Simulation summary

An iodine atom occupying a selenium lattice site (site 1 of 3) in In4Se3S [#156] (site fraction 1/12) was studied in PET-OMat-S+D3(BJ) (machine-learned potential), where its substitution energy E_sub equals 0.40 eV.

Within GGA-PBEsol, the TiMo (010) surface [#65] (7.0 Å slab) (remark: doubtful: it includes the strain energy of another functional's geometry) is found to have a surface energy σ of 2.43 J m-2.

Within GGA-PBEsol, an indium atom occupying a silicon lattice site in Co2HfSi2 [#139] (dopant: In, 25%) is found to have a density of states within about 0.4 eV of the Fermi energy of 0.638 states/eV per atom.

Al3GaAs4 [#8] was studied in HSE06@PBE, where its calculated band-gap energy equals 1.84 eV. In the lab, Ga0.25Al0.75As (alloy, F-43m) shows a band gap of 2.0 eV (300 K, indirect, Schottky barrier photoresponse).